We ran HSE06 on AlPd₂Mg₆ (No. 164) and found that its density of states within about 0.2 eV of the Fermi energy is 0.232 states/eV per atom.
When Pt3SSe5 (P3m1) is calculated with rev-vdW-DF2, the density of states within about 0.2 eV of the Fermi energy is 0.244 states/eV per atom.